Computed values

formula	space group	system	theory	remark	result
Zr single atom on pristine 1T-phase HfSe₂ monolayer, free-standing	-	-	RPBE on r2SCAN+rVV10 geometries	the same calculation in r2SCAN+rVV10 missed its lab check; may not be converged	binding energy at the most stable site, relative to the free atom (positive = bound) 4.39 eV; transition-state energy relative to the isolated atom, for passage through the sheet -2.52 eV
Ru	P63/mmc	Al-Cl pair (Al on Ru's site and Cl off-centre on a vacant Ru site), 96-site supercell	r2SCAN meta-GGA	this method missed its lab check on indium's pairs in Cu and Ag; may include binding to the vacancy beside Cl; the interaction reaches far, so further shells and periodic images may matter	binding energy of the lowest-energy configuration found (positive = attractive) 0.226 eV
one Cd atom on free-standing monolayer 1H-MoSe2 with a vacancy of one Mo and all its six Se neighbours	-	-	HSE06+rVV10 on r2SCAN+rVV10 geometries	the same calculation in r2SCAN+rVV10 missed its lab check; the empty opening is metastable	binding energy at the most stable site, relative to the free atom (positive = bound) 3.43 eV; energy at the most stable site relative to an adatom on the pristine sheet -3.17 eV
Al₂Cu	I4/mcm	W_Al-O_i pair, θ phase, supercell of 96 sites, pair separation 2.22 Å, no common host neighbour, O coordinated by 3 Al	PBEsol on rescaled r2SCAN geometries	not checked against measurements; the interaction reaches far, so further shells and periodic images may matter	binding energy Eb (positive values indicate an attractive interaction) -0.675 eV
Mo	Im3̄m	Ta_Mo-O_i pair, periodic simulation cell of 108 sites	r2SCAN meta-GGA	not checked against measurements	binding energy of the lowest-energy configuration found (positive = attractive) 0.290 eV
single Sr atom on free-standing ML h-BN with an N-rich 5-7 tilt grain boundary (N-N bonds, misorientation 21.8°)	-	-	RPBE on r2SCAN+rVV10 geometries	the same calculation in r2SCAN+rVV10 missed its lab check	binding energy at the most stable site, relative to the free atom (positive = bound) 1.57 eV; transition-state energy relative to the isolated atom, for passage through the sheet 3.54 eV; energy at the most stable site relative to an adatom on the pristine sheet -1.70 eV; energy change from an adatom on the pristine sheet to the transition state for crossing the sheet 3.41 eV
one V atom on free-standing monolayer 1H-MoSe2 with a vacancy of one Mo and three of its Se neighbours (cut from the upper face)	-	-	r2SCAN+rVV10	this method missed its lab check	binding energy at the most stable site, relative to the free atom (positive = bound) 5.88 eV; transition-state energy relative to the isolated atom, for passage through the sheet -5.06 eV; lowest-energy-site energy with respect to bulk vanadium -0.97 eV; E_f of the penetration transition state (μ_V = bulk V) -0.15 eV; energy at the most stable site relative to an adatom on the pristine sheet -3.90 eV; energy change from an adatom on the pristine sheet to the transition state for crossing the sheet -3.08 eV
one Li atom on free-standing pristine monolayer WSe₂ in the 1H phase, under 6% biaxial tension	-	-	HSE06+rVV10 on r2SCAN+rVV10 geometries	the same calculation in r2SCAN+rVV10 missed its lab check	binding energy at the most stable site, relative to the free atom (positive = bound) 2.15 eV; transition-state energy relative to the isolated atom, for passage through the sheet -0.17 eV
one Pb atom on substrate-free monolayer 1H-WS₂ with an isolated O_S point defect in the top S sublayer	-	-	rev-vdW-DF2 on r2SCAN+rVV10 geometries	the same calculation in r2SCAN+rVV10 missed its lab check	binding energy at the most stable site, relative to the free atom (positive = bound) 1.07 eV; transition-state energy relative to the isolated atom, for passage through the sheet 7.05 eV; energy at the most stable site relative to an adatom on the pristine sheet -0.08 eV; energy change from an adatom on the pristine sheet to the transition state for crossing the sheet 8.04 eV
NiSi	Pnma	arsenic–carbon pair, where arsenic replaces silicon and carbon is displaced from the center of a vacant nickel site,, MnP-type, supercell with 96 lattice sites, 1.97 Å apart after relaxation, sites 2.26 Å apart in the perfect lattice, no host neighbours in common, C next to 3 Si and 1 Ni atoms	r2SCAN meta-GGA	not checked against measurements; may include binding to the vacancy beside C; the interaction reaches far, so further shells and periodic images may matter	binding energy Eb (positive values indicate an attractive interaction) -0.053 eV
AlRu	Pm3̄m	pair of substitutional manganese atoms on the Al sublattice, CsCl type, 108-site supercell, r = 5.18 Å (lattice-site distance 5.17 Å), 1 common host neighbour, ferromagnetic configuration	PBEsol on rescaled r2SCAN geometries	not checked against measurements; the lone Mn would take another site where the host is poor in Ru	binding energy Eb (positive values indicate an attractive interaction) -0.018 eV
lone calcium adatom on suspended monolayer 1H-WSe₂ with one W and three of its coordinating Se atoms missing, cut from the upper surface	-	-	r2SCAN+rVV10	this method missed its lab check	binding energy at the most stable site, relative to the free atom (positive = bound) 4.36 eV; transition-state energy relative to the isolated atom, for passage through the sheet -3.38 eV; lowest-energy-site energy with respect to bulk calcium -2.13 eV; E_f of the penetration transition state (μ_Ca = bulk Ca) -1.14 eV; energy at the most stable site relative to an adatom on the pristine sheet -3.39 eV; energy change from an adatom on the pristine sheet to the transition state for crossing the sheet -2.41 eV
single Sb atom on unsupported 1H-phase MoTe₂ monolayer with one Mo atom removed	-	-	rev-vdW-DF2 on r2SCAN+rVV10 geometries	the same calculation in r2SCAN+rVV10 missed its lab check	binding energy at the most stable site, relative to the free atom (positive = bound) 3.30 eV; transition-state energy relative to the isolated atom, for passage through the sheet -1.21 eV; energy at the most stable site relative to an adatom on the pristine sheet -2.72 eV; energy change from an adatom on the pristine sheet to the transition state for crossing the sheet -0.63 eV
one O atom on free-standing monolayer 1H-WSe₂ with a double Se vacancy spanning both faces at minimum separation	-	-	r2SCAN+rVV10	barely checked against measurements	binding energy at the most stable site (relative to the free atom, positive if bound) 7.06 eV; energy relative to ½ O₂, at its deepest site -4.25 eV; energy relative to an adatom on the pristine sheet, at its deepest site -4.68 eV
lone calcium atom on a free-standing one-layer 1T-PtS₂ membrane with two S vacancies, one in each face and as near each other as possible	-	-	rev-vdW-DF2 on r2SCAN+rVV10 geometries	the same calculation in r2SCAN+rVV10 missed its lab check; the empty opening is metastable	binding energy at the most stable site, relative to the free atom (positive = bound) 4.69 eV; transition-state energy relative to the isolated atom, for passage through the sheet -2.37 eV; energy at the most stable site relative to an adatom on the pristine sheet -2.05 eV; energy change from an adatom on the pristine sheet to the transition state for crossing the sheet 0.27 eV
Cu	Fm-3m	Ni-B pair (Ni on Cu's site and interstitial B), 108-site supercell, 3.13 Å apart, sharing 3 host neighbours, B beside 6 Cu	r2SCAN meta-GGA	not checked against measurements; the lone B has another site of nearly the same energy; may not be converged with the k-mesh	binding energy Eb (positive values indicate an attractive interaction) -0.019 eV